crystal; symmetry; method; result
CaScAu₂; P4/mmm; r²SCAN; "average Bader volume per Ca atom 12.5 Å3; average Bader volume per Sc atom 11.9 Å3; average Bader volume per Au atom 29.8 Å3"
Y6Mg23Co; Fm-3m; r²SCAN; "average Bader volume per Y atom 21.3 Å3; average Bader volume per Mg atom 24.6 Å3; average Bader volume per Co atom 34.5 Å3"
Mo8O23; P2/c; r2SCAN+U; "average Bader volume per Mo atom 9.2 Å3; average Bader volume per O atom 15.1 Å3"
(NH₄)₃KCu₂Cl₈·4H₂O; P-4; r2SCAN+U+rVV10; "average Bader volume per K atom 20.9 Å3; average Bader volume per Cu atom 10.4 Å3; average Bader volume per O atom 16.6 Å3; average Bader volume per N atom 14.6 Å3; average Bader volume per H atom 2.4 Å3; average Bader volume per Cl atom 29.7 Å3"